First-principles data

[MACE-MPA-0 (machine-learned potential)] AlAuNb in P6_3/mmc, hexagonal (remark: without LO-TO splitting): highest zone-center phonon frequency = 257 cm-1
[PET-OMat-S (machine-learned potential)] Ge3Sn3S4Se2 in P3m1, trigonal (remark: without LO-TO splitting): highest zone-center phonon frequency = 247 cm-1
[HISS] VGe in P2_13, cubic: calculated band gap = 0.00 eV
[DFT (PBEsol)] orthorhombic PdSi, -3% (001) biaxial strain (remark: without LO-TO splitting): highest zone-center phonon frequency = 400 cm-1
[DFT-LDA] MoTiGe2Si2 in Amm2, orthorhombic, +1% uniaxial deformation along [001]: volume = 14.2 Å³/atom
[r²SCAN+rVV10] SeS in P1, triclinic, +3% (010) biaxial strain (remark: doubtful: it relaxed to a cell whose proportions differ from the given one's by over 8%): calculated smallest direct gap = 1.435 eV
[SevenNet-l3i5 (machine-learned potential)] SnCuHf in P4/nmm, tetragonal (remark: doubtful: it relaxed to a cell whose proportions differ from the given one's by over 8%): bulk modulus = 96 GPa
[DFT (PBEsol)] Zn2Pt3Ta in P4/mmm, tetragonal (remark: without LO-TO splitting): highest zone-center phonon frequency = 214 cm-1
[GAM] ordered SnSe0.75Te0.25 in R-3m, rhombohedral, +1.5% (0001) biaxial strain: energy relative to the unstrained cell = 2.797 meV/atom, mean in-plane stress, positive in tension = 0.952 GPa
[r²SCAN+SOC] RuLaBa2O6 in R-3, rhombohedral (remark: not the ground state): calculated band gap = 0.95 eV
[HISS] IrCoRu2Mo2Si6 in Fmm2, orthorhombic, +2.4% [010]/[001] shear strain: calculated band gap = 0.00 eV
[r2SCAN meta-GGA] ordered Nb0.5Ta0.5Al in Cmmm, orthorhombic (remark: doubtful): mean Fermi velocity = 4.941 10⁵ m/s
[SG4] PbSeS in Pmn2_1, orthorhombic: formation energy = -0.20 eV/atom
[PBEsol+D3(BJ)] cubic CdTe, +3.38% [001]/[110] shear strain: calculated smallest direct gap = 0.685 eV; vs observed: unstrained CdTe (sphalerite, F-43m): band gap = 1.5 eV (at Γ)
[HSE12s] ZrNiAs in P63/mmc (remark: without LO-TO splitting): highest zone-center phonon frequency = 335 cm-1
[r2SCAN meta-GGA] TiSiO4 in F-43m, cubic (remark: doubtful): hole mass (harmonic mean over directions) = 1.650 m_e
[r2SCAN meta-GGA] RuGe2 in C2/m, at 15 GPa: longest distance from Ru to its first shell of neighbours = 2.989 Å, change in volume = -7.648 %
[r²SCAN+D3(BJ)] Zn2HgCd3Se6 in P3m1, trigonal: volume = 26.4 Å³/atom
[rVV10] Re3S5Te in Cm, monoclinic: calculated band gap = 0.00 eV
[DD-r²SCANH] AlB3N4 in P-4m2, tetragonal: calculated smallest direct gap = 5.642 eV
[r2SCAN meta-GGA] Ta2HfGe2Si4 in C222, orthorhombic: volume = 15.4 Å³/atom
[HSE06 hybrid DFT] Mg2SrH6 in P-31m, trigonal (remark: doubtful): hole mass (harmonic mean over directions) = 0.893 m_e
[PET-OMat-S (machine-learned potential)] Bi3Zr4Ti4Sb in Amm2, orthorhombic: volume = 22.4 Å³/atom
[r2SCAN meta-GGA] ScYNa2SeS3 in Pm, monoclinic: formation energy = -2.05 eV/atom